Calculated properties

With r²SCAN, we obtain for oxygen-vacancy–nitrogen complex near the interface of an amorphous Al2O3 film on amorphous In3GaZn2O8 (6.7 Å from interface 2 on the amorphous In3GaZn2O8 side) (remark: one site in one model; a metastable level in HSE06; the glass itself may hold the carrier; the defect moves or rebonds away from this site; includes a wider rearrangement of the stack; the same calculation in HSE06 missed its lab check) a (+3/+2) charge transition level above the a-In3GaZn2O8 VBM of 0.49 eV.

With HISS, we obtain for a regular O atom (as a self-trapping site) near the interface of amorphous HfO2 on amorphous In3GaZn2O8 (z = 1.3 Å into a-In3GaZn2O8 (z = 0 at interface 1), bonding neighbors: 1 Hf, 2 In) (remark: one site in one model; the glass itself may hold the carrier; the same calculation in HSE06 missed its lab check) a (+2/0) charge transition level above the a-In3GaZn2O8 VBM of 0.56 eV.